## A15 IrMo₃, substitutional Mg on the Ir site (MgIr), sublattice concentration 1/8
r²SCAN results
a-axis lattice constant: 4.972 Å
⟨d⟩ from the doped site to its 12 NNs: 2.782 Å
volumetric strain based on volume per atom: 0.276 %

## Cd₃S₂Te (P6₃mc), substitutional Ga on the Cd site (GaCd) (next to 1 S and 3 Te), sublattice concentration 1/18
r²SCAN results
a-axis lattice constant: 4.317 Å
c: 21.15 Å
⟨d⟩ from the doped site to its 4 NNs: 2.546 Å
volumetric strain based on volume per atom: -0.032 %

## Y5AgCu2 (I4/mcm)
r²SCAN results
a-axis lattice constant: 7.836 Å
c: 12.97 Å

## Mg₅O₆Zn (P4/mmm), substitutional In on the Zn site (InZn), sublattice concentration 1/4
r²SCAN results
a-axis lattice constant: 3.006 Å
c: 12.81 Å
⟨d⟩ from the doped site to its 6 NNs: 2.209 Å
volumetric strain based on volume per atom: 2.947 %

## AuPSr (P2₁3), substitutional Y on the Sr site (YSr), sublattice concentration 1/8
r²SCAN results
a-axis lattice constant: 6.595 Å
⟨d⟩ from the doped site to its 11 NNs: 3.270 Å
volumetric strain based on volume per atom: -1.103 %

## 2H-WS2 (P63/mmc), Mn substituting for W, 1 in 8
r²SCAN+D3(BJ) results
a-axis lattice constant: 3.167 Å
c: 12.34 Å
⟨d⟩ from the doped site to its 6 NNs: 2.321 Å
volumetric strain based on volume per atom: -0.603 %

## InNa₂O₄Rh (P2/m), substitutional Tl on the In site (TlIn), sublattice concentration 1/4
r²SCAN results
a-axis lattice constant: 5.513 Å
b lattice parameter: 3.194 Å
c: 5.621 Å
⟨d⟩ from the doped site to its 6 NNs: 2.270 Å
volumetric strain based on volume per atom: 1.247 %

## Heusler AlCo₂Ti, substitutional Cr on the Ti site (CrTi), sublattice concentration 1/8
r²SCAN results
a-axis lattice constant: 5.783 Å
⟨d⟩ from the doped site to its 8 NNs: 2.496 Å
volumetric strain based on volume per atom: -0.785 %

## A15 triniobium tin, substitutional Mg on the Sn site (MgSn), sublattice concentration 1/8
PBEsol results
a-axis lattice constant: 5.255 Å
⟨d⟩ from the doped site to its 12 NNs: 2.940 Å
volumetric strain based on volume per atom: -0.197 %

## Au₈CdInSb₆ (Immm)
r²SCAN results
remark: doubtful: the k-mesh, or the interpolation on it, may be too coarse
a-axis lattice constant: 7.867 Å
b lattice parameter: 8.184 Å
c: 11.40 Å

## nickel aluminum oxide (I4₁/amd), substitutional Sn on the Ni site (SnNi), sublattice concentration 1/4
PBEsol results
a-axis lattice constant: 5.811 Å
c: 8.061 Å
⟨d⟩ from the doped site to its 4 NNs: 2.015 Å
volumetric strain based on volume per atom: 3.626 %

## CuGa₂LaMg (I-4m2), substitutional Pb on the Mg site (PbMg), sublattice concentration 1/5
r²SCAN results
a-axis lattice constant: 4.326 Å
c: 11.03 Å
⟨d⟩ from the doped site to its 4 NNs: 2.725 Å
volumetric strain based on volume per atom: 0.971 %